Computed values

Task: estimate the r²SCAN+rVV10 result for Fe2GeSi in P4/mmm, No. 123.
Answer: bulk modulus 242 GPa

Task: estimate the r2SCAN meta-GGA result for Pt2PdSi in Cmcm.
Answer: bulk modulus 219 GPa